the gas-phase dissociative electron attachment e⁻ + SiCl2(NH2)2 → SiCl(NH2)2⁻ + Cl by CCSD(T)//ωB97X-D3(BJ) (remark: not checked against measurements) => minimum energy thermochemically required for the reaction at 0 K 3.36 eV
gas-phase dissociative ionization e⁻ + IrCp(C4H6) → Ir(C4H6)⁺ + Cp + 2 e⁻, ligand: butadiene by B2GP-PLYP-D3(BJ)//ωB97X-D3(BJ) (remark: not checked against measurements) => minimum energy thermochemically required for the reaction at 0 K 11.91 eV
gas-phase dissociative electron attachment e⁻ + SiCl2(NMe2)2 → SiCl2(NMe2)⁻ + NMe2 by PBE0-D3(BJ)//ωB97X-D3(BJ) (remark: not checked against measurements) => minimum energy thermochemically required for the reaction at 0 K 1.82 eV
ZrF4⁻ + H2O channel of dissociative attachment to ZrF4(OH2) in the gas phase by PBE0-D3(BJ)//ωB97X-D3(BJ) (remark: not checked against measurements) => minimum energy thermochemically required for the reaction at 0 K 0.09 eV
the gas-phase dissociative electron attachment e⁻ + Ru(allyl)2(cod) → Ru(allyl)(cod)⁻ + allyl, cod: 1,5-cyclooctadiene by PBE0-D3(BJ)//ωB97X-D3(BJ) (remark: not checked against measurements) => minimum energy thermochemically required for the reaction at 0 K 1.13 eV
gas-phase dissociative electron attachment e⁻ + SnH3(tBu) → SnH2(tBu) + H⁻ by ωB97M-V//ωB97X-D3(BJ) (remark: not checked against measurements) => minimum energy thermochemically required for the reaction at 0 K 2.44 eV
O-loss channel forming RuH2⁻ in DEA to gaseous Ru(O)H2 by CCSD(T)//ωB97X-D3(BJ) (remark: not checked against measurements; some of this molecule's thresholds have a large triples correction) => minimum energy thermochemically required for the reaction at 0 K 4.07 eV
gas-phase dissociative electron attachment e⁻ + Cu(PMe3) → Cu⁻ + PMe3 by CCSD(T)//ωB97X-D3(BJ) (remark: not checked against measurements) => minimum energy thermochemically required for the reaction at 0 K -0.29 eV